Formula	Case	Functional	Remark	Result
Si dangling bond (backed by two Ge and one O) with added Br near the interface of HfO2/SiO2 on Si0.75Ge0.25(001) strained to Si	0.4 Å into the Si0.75Ge0.25 from interface 4, lower (001) face of Si0.75Ge0.25 against SiO2	HISS	one site in one model; the site was built around H, so may be tight; a lower structure may be missing; not checked against measurements	energy released on binding a free Br atom, with the defect in charge state 0 both before and after 3.74 eV; Br BE w.r.t. isolated atom (Fermi level at Si0.75Ge0.25 VB maximum, positive = bound) 3.67 eV; energy released on binding a free Br atom with the Fermi level in the middle of the Si0.75Ge0.25 band gap 3.74 eV; Br binding energy relative to the gas-phase atom (positive when bound, electron chemical potential at the Si0.75Ge0.25 CBM) 3.60 eV
Si dangling bond (backed by three O) with added Br near the interface of SiO2 on Si(001)	a-SiO2 side of interface 1, d = 3.1 Å	DFT-HSE06	one site in one model; the site was built around H, so may be tight; a lower structure may be missing; not checked against measurements	energy released on binding a free Br atom, with the defect in charge state 0 both before and after 4.25 eV; binding energy referenced to a single Br atom in vacuum (p-type limit with EF at the Si VBM, positive for exothermic binding) 4.00 eV; Br binding energy with respect to the isolated atom, Fermi energy at the centre of the Si band gap (positive if binding is favourable) 4.25 eV; dissociation energy to release a free Br atom with the Fermi level at the CBM of Si (positive if bound) 4.25 eV
Si dangling bond (backed by two N and one O) with added Br near the interface of SiO2 on Si3N4	a-Si3N4 side of interface 2, d = 0.7 Å	DFT-HSE06	one site in one model; the site was built around H, so may be tight; a lower structure may be missing; not checked against measurements	energy released on binding a free Br atom, with the defect in charge state 0 both before and after 3.16 eV; Br binding energy with EF at midgap of a-Si3N4 (free-atom reference, positive = bound) 3.16 eV; binding energy with respect to atomic Br (positive = exothermic binding) at EF = EC of amorphous Si3N4 1.09 eV